DFT results

[r2SCAN+rVV10] C₅H₅Ag₂Cl₂NS (P2₁/c, no. 14): enthalpy of formation = -0.2 eV per atom
[DFT-r2SCAN] Ni₂₀Ga₃B₆ (Fm3̄m, no. 225): volume-normalised absorption cross-section of a small spherical particle in water over 400–700 nm = 18 μm²/μm³, volume-normalised absorption cross-section of a small spherical particle in water over 700–1350 nm = 4.8 μm²/μm³
[r2SCAN+U+rVV10] Cr₂VI₆ (C2/m, no. 12): net magnetization = 1.2 Bohr magnetons per atom
[r2SCAN+rVV10] Tl₃Tb₂HoTe₆ (C2/m, no. 12): nearest-neighbour bond length d(Ho–Te) = 3.07 Å, nearest-neighbour bond length d(Tb–Te) = 3.09 Å, nearest-neighbour bond length d(Tl–Te) = 3.42 Å